First-principles data

compound & space group & system & theory & result \\
\hline
LaNRu$_2$Si$_2$(100) surface & I4/mmm & 10.2 Å thick film & DFT (r2SCAN) & DOS near E$_F$ (about ±0.2 eV) 0.368 states/eV per atom \\
Ga$_2$IrTi$_5$(100) surface & I4/mmm & 6.8 Å thick film & DFT (PBEsol) & DOS near E$_F$ (about ±0.2 eV) 1.428 states/eV per atom \\
Ti4GaSn & P-6m2 & - & DFT (PBEsol) & DOS near E$_F$ (about ±0.2 eV) 1.027 states/eV per atom; Hill shear modulus 66.20 GPa; Young's modulus (Voigt–Reuss–Hill average) 169.3 GPa; stiffness matrix element C11 226.7 GPa; stiffness matrix element C12 110.2 GPa; stiffness matrix element C13 58.85 GPa \\
IrPZr(10$\bar{1}$0) surface & P$\bar{6}$2m & 22.1 Å thick film & DFT (PBEsol) & DOS near E$_F$ (about ±0.2 eV) 0.639 states/eV per atom \\
Bi$_2$Ti$_4$V(101) surface & I4/mcm & 11.4 Å thick film & DFT (PBEsol) & DOS near E$_F$ (about ±0.2 eV) 0.916 states/eV per atom; degree of spin polarisation around E$_F$ 16.05 %; largest local spin magnetic moment μ$_{spin}$ 0.493 μ_B \\
AgPt$_4$ & - & (101) slab, roughly 10 Å in thickness, corresponding to a {531} face of the cubic parent & DFT (PBEsol) & DOS near E$_F$ (about ±0.2 eV) 1.550 states/eV per atom \\
Cu$_3$In & I4/mmm & - & mBEEF & DOS near E$_F$ (about ±0.2 eV) 0.264 states/eV per atom; mean Fermi velocity ⟨v$_F$⟩ 12.86 10⁵ m/s \\
CuPd$_6$Zn$_2$ & Fmmm & - & SOGGA & DOS near E$_F$ (about ±0.2 eV) 0.550 states/eV per atom \\
LaPt(110) surface & Fm$\bar{3}$m & 8.4 Å thick film & rev-vdW-DF2 & DOS near E$_F$ (about ±0.2 eV) 0.656 states/eV per atom \\
BaCoAuP & P4/nmm & (100) surface, 7.6 Å film & DFT (PBEsol) & DOS near E$_F$ (about ±0.2 eV) 0.501 states/eV per atom; largest local spin magnetic moment μ$_{spin}$ 0.000 μ_B \\
Sc3RhGa3Si2 & P-62m & (10-10) surface, 5.7 Å film & HSE12 & DOS near E$_F$ (about ±0.2 eV) 0.395 states/eV per atom \\
La6GaSb2 & - & (10-10) film, about 15 Å thick (on the ordered crystal's own axes) & HISS & DOS near E$_F$ (about ±0.2 eV) 0.993 states/eV per atom \\